{"compound": "one adsorbed Ir atom on an Ta(110) substrate", "method": "r²SCAN+rVV10", "minimum adatom–Ta distance in the ground-state adsorption geometry [Å]": 2.45, "zad − z_top(clean) at the lowest-energy site [Å]": 1.74, "Bader charge q in the most favorable site [e]": -1.21, "Hirshfeld spin moment (absolute value) of the adsorbed atom at its global-minimum adsorption site [μB]": 0.00}
{"compound": "single Mo adatom on Cu(100) with Ta in a quarter of its top layer", "method": "r²SCAN+rVV10", "remark": "a lower site may have been missed; the adatom is metastable, as it's lower once it enters or rearranges the surface; the adatom is partly embedded, or the surface buckles under it; the added element's arrangement is assumed", "minimum adatom–Ta distance in the ground-state adsorption geometry [Å]": 2.27, "zad − z_top(clean) at the lowest-energy site [Å]": 1.24, "Bader charge q in the most favorable site [e]": 0.12, "Hirshfeld spin moment (absolute value) of the adsorbed atom at its global-minimum adsorption site [μB]": 0.00}
{"compound": "one Ir adatom on Ir(111) with substitutional Ta at x = 0.25 in the first atomic layer", "method": "r²SCAN+rVV10", "remark": "the program warned about an electronic state; the added element's arrangement is assumed", "minimum adatom–Ta distance in the ground-state adsorption geometry [Å]": 2.41, "zad − z_top(clean) at the lowest-energy site [Å]": 1.84, "Bader charge q in the most favorable site [e]": -0.39, "Hirshfeld spin moment (absolute value) of the adsorbed atom at its global-minimum adsorption site [μB]": 0.27}
{"compound": "single Sb atom adsorbed on the bare Ta-terminated θ-TaN(0001) surface", "method": "rev-vdW-DF2", "closest Ta separation at the diffusion saddle point (lowest-barrier hop) [Å]": 2.74, "vertical distance above the clean surface's outermost atom at the saddle of the minimum-barrier hop [Å]": 2.30, "Bader charge at the transition state of the lowest-barrier hop [e]": -0.47, "adatom local spin magnetic moment, magnitude, by Hirshfeld analysis at the saddle of the minimum-barrier hop [μB]": 0.00}
{"compound": "single Cu atom adsorbed on a pseudomorphic Ta bilayer on Mo(110)", "method": "r²SCAN+rVV10", "remark": "the added element's arrangement is assumed", "minimum adatom–Ta distance in the ground-state adsorption geometry [Å]": 2.56, "zad − z_top(clean) at the lowest-energy site [Å]": 1.96, "Bader charge q in the most favorable site [e]": -0.39, "Hirshfeld spin moment (absolute value) of the adsorbed atom at its global-minimum adsorption site [μB]": 0.00}
{"compound": "single W adatom on a bilayer of Ta adopting the in-plane lattice of W(110)", "method": "r²SCAN+rVV10", "remark": "the added element's arrangement is assumed", "minimum adatom–Ta distance in the ground-state adsorption geometry [Å]": 2.50, "zad − z_top(clean) at the lowest-energy site [Å]": 1.76, "Bader charge q in the most favorable site [e]": -0.59, "Hirshfeld spin moment (absolute value) of the adsorbed atom at its global-minimum adsorption site [μB]": 0.00}